First-principles data

* aqueous-phase deprotonation step [Cr(C₆H₅O₇)(H₂O)₃] → [Cr(C₆H₅O₇)(OH)(H₂O)₂]⁻ + H⁺, ligand, in any protonation state: citrate: r2SCAN-D4/SMD//B3LYP-D4 with 12 explicit outer waters (remark: the same calculation in ωB97M-V/SMD missed its lab check; the method's mean absolute error on like measurements is 2.6 log units) pKa (25 °C) 5.8
* Ta(NtBu)(NEt2)3 adsorbed on Si(110), with one H on each top Si atom, molecularly adsorbed at 0.60 per nm²: r2SCAN+rVV10 distortion energy of the surface on adsorption 0.01 eV, distortion energy of the adsorbate, E_dist,ads 0.05 eV, interaction term of the adsorption energy, with adsorbate and surface in their deformed geometries -0.83 eV, non-local van der Waals contribution to the adsorption energy -0.68 eV
* gaseous AsO2(OH), name: hydroxodioxoarsenic: binary-encounter-Bethe (BEB) theory on G0W0 levels//ωB97X-D3(BJ) (remark: not checked against measurements) kiz (Maxwellian, Te = 2 eV) 6.8e-17 m³/s, kiz (Maxwellian, Te = 3 eV) 8.1e-16 m³/s, kiz (Maxwellian, Te = 5 eV) 6.9e-15 m³/s, kiz (Maxwellian, Te = 10 eV) 4.4e-14 m³/s
* substrate-free ZrO₂ film with a thickness of 8 cation layers, cut parallel to the (011) plane of the polar Pca21 crystal, polar axis: c, surface substitution: O by NH, 1 per face, cell area: 38 Å²: r2SCAN+rVV10 (remark: not checked against measurements; it may have no barrier to the lower form; only metastable) interlayer spacing between cation layers 7 and 8 (numbered from the positively polarized surface) 1.545 Å